DFT results

Q: What does r2SCAN+U give for NiCoFe4O8 in R3m?
A: The calculated direct band gap is 1.67 eV.

Task: estimate the r²SCAN result for Cs5N3Se2 in I4/mcm.
Answer: mass per unit volume 3.43 g cm⁻³, energy relative to competing phases 74 meV per atom and cohesive energy of the solid 3.06 eV atom⁻¹

Q: What does PBE give for SrLi2Te2 in P-3m1?
A: The volume is 29.1 Å³/atom.

Task: estimate the r²SCAN result for MnBaAs2 in P21/m.
Answer: calculated electronic band gap 0.00 eV

Q: What does r2SCAN+U give for K2Ni3O6(O2) in P-1?
A: The volume is 14.5 Å³/atom.

Q: What does r2SCAN+rVV10 give for Ca2Ge2ICl5 in R-3m?
A: The volume is 28.8 Å³/atom.

Task: estimate the r2SCAN+rVV10 result for Ca6Rh in R-3.
Answer: mass per unit volume 2.17 g cm⁻³, energy relative to competing phases 14 meV per atom, cohesive energy of the solid 2.88 eV atom⁻¹ and DOS at the Fermi level 0.73 per eV per atom

Q: What does r2SCANh give for TlVCl3 in P63/mmc?
A: The volume is 25.3 Å³/atom.

Task: estimate the r²SCAN result for Cr2SeS2 in P-1.
Answer: volume 18.2 Å³/atom

Task: estimate the r2SCAN+U+rVV10 result for Fe3(HPO4)2(OH)5·2H2O in P1.
Answer: stabilisation energy of spiral magnetic order with respect to the lowest-energy collinear order 2.2 meV per magnetic atom

Q: What does HSE06 give for RbCa2Ta3O10 in P4/mmm?
A: The calculated direct band gap is 4.05 eV.

Q: What does r2SCAN+U give for Fe2MnNa3O6 in P-1?
A: The heat of formation is -1.87 eV atom⁻¹.

Q: What does r2SCANh give for TaBeLuO5 in C2/c?
A: The volume is 11.1 Å³/atom.

Task: estimate the r²SCAN result for BiPbPd2 in Cm.
Answer: mass per unit volume 12.33 g cm⁻³, energy relative to competing phases 15 meV per atom, cohesive energy of the solid 3.60 eV atom⁻¹ and DOS at the Fermi level 0.34 per eV per atom

Task: estimate the G0W0 from r2SCAN result for MoOBr4 in I4 (start: r²SCAN).
Answer: minimum direct G0W0 band gap (r2SCAN starting point) 1.49 eV and r2SCAN-based G0W0 direct–fundamental gap difference 0.00 eV

Q: What does r2SCAN+rVV10 give for alpha-Hg3S2Cl2?
A: The mass per unit volume is 6.85 g cm⁻³, the energy relative to competing phases is -62 meV per atom and the cohesive energy of the solid is 2.13 eV atom⁻¹.
When it is measured, the density is 6.895 g/cm³ (α (corderoite), body-centred cubic, directly measured).

Q: What does DD-r2SCANH give for aluminium orthophosphate in P63?
A: The calculated electronic band gap is 11.23 eV.
Measurements on AlPO4 (phase not stated) find an optical gap of 8.1 eV.

Task: estimate the PBE result for WHoC2 in Pnma (remark: 4f moments left out).
Answer: magnetic moment per atom 0.00 μ_B/atom

Q: What does HSE06 give for HfCdS3 in R-3?
A: The calculated electronic band gap is 2.52 eV.

Q: What does HSE06 give for Ga2CuLiSe4 in I-4?
A: The calculated direct band gap is 2.11 eV.

Q: What does HSE06 give for SrGeF6 in R-3m?
A: The volume is 12.7 Å³/atom.

Task: estimate the PBE result for Ni8Nb in I4/mmm.
Answer: mass per unit volume 9.00 g cm⁻³, energy relative to competing phases 2 meV per atom, cohesive energy of the solid 5.14 eV atom⁻¹ and DOS at the Fermi level 1.29 per eV per atom

Task: estimate the r²SCAN result for VNiSb in F-43m.
Answer: largest site-resolved magnetic moment 1.91 μB, μ0M 0.46 T, spin polarization ratio at the Fermi energy (absolute value) 100 % and energy advantage of parallel spin alignment over the best alternative arrangement 41 meV per magnetic atom

Q: What does r2SCAN+rVV10 give for Co2O3 in C2/m?
A: The volume is 9.5 Å³/atom.

Task: estimate the PBE result for Pb3Zr5 in P63/mcm.
Answer: magnetic moment per atom 0.00 μ_B/atom

Q: What does r2SCAN+U give for FeAl2O7As in Cm?
A: The magnetic moment per atom is 0.00 μ_B/atom.

Q: What does r2SCAN+U give for TiRbF4 in P4/mmm?
A: The heat of formation is -3.51 eV atom⁻¹.

Q: What does PBE give for GdAu6Si2 in I4/mmm?
A: The modulus of rigidity (G) is 27.8 GPa and the Young's modulus is 77 GPa.

Task: estimate the r²SCAN result for RhNiF6 in R-3.
Answer: modulus of rigidity (G) 36 GPa and Young's modulus 87 GPa

Q: What does r²SCAN give for Sn3OsSc5 in P63/mcm?
A: The volume is 22.0 Å³/atom.

Q: What does r²SCAN give for Cs2PtAs2 in Cmcm?
A: The volume is 33.0 Å³/atom.

Q: What does HSE06 give for ZrCuTlSe3 in Cmcm?
A: The calculated direct band gap is 1.09 eV.